First-principles data

With r²SCAN+D3(BJ), we obtain for a selenium-on-sulfur substitution (site 2 of 2) in triclinic P2S3SbY6 [P-1] (1 in every 9 substituted) a ΔE_sub of 0.47 eV.
Calculations on a zinc-on-silicon substitution (next to 3 Co, 4 Hf, 1 Nb and 1 Si) in monoclinic CoHfNbSi2 [C2/m] (1 in every 12 substituted) with r²SCAN+SOC (remark: doubtful: it includes the strain energy of another functional's geometry) yield a ΔE_sub of 1.89 eV.
Calculations on an iron-on-tungsten substitution in scheelite-type BaO4W (1 in every 4 substituted) with DFT-HSE06 yield a ΔE_sub of 7.18 eV.
With r²SCAN+D3(BJ), we obtain for a phosphorus-on-sulfur substitution in monoclinic Cd3SSe2 [Cc] (1 in every 6 substituted) (remark: doubtful: it includes the strain energy of another functional's geometry) a ΔE_sub of 2.65 eV.